Calculated properties

CuAl in Pm-3m, using the NiAl cell parameters by GGA-PBEsol (remark: without LO-TO splitting) → highest optical phonon frequency at Γ 308 cm-1